First-principles data

With r²SCAN+D4, we obtain for AlB3N4 in Imm2 (4 GPa) a calculated smallest direct gap of 3.076 eV.
Calculations on CsCl-type TiZn ((001) in-plane biaxial strain of -1.6%) with PBEsol yield a lowest optical phonon at the zone centre (negative if imaginary) of 236.8 cm⁻¹.